DFT results

Calculations on Pd 3-atom cluster supported on TiN(111) with a complete NH layer occupying the next layer of N sites (most stable structure located, not reacted with the substrate) with PBEsol (remark: the same calculation in r2SCAN+rVV10 missed its lab check; an idealized termination) yield a −E_form per atom of the adsorbed cluster, relative to isolated adatoms (positive = stable) of 0.60 eV, a dissociation energy for loss of one atom as an isolated adatom of 1.20 eV, a formation energy per atom with respect to bulk metal of 2.27 eV and an energy released per atom on forming the adsorbed cluster from free gas-phase atoms (positive if exothermic) of 2.18 eV.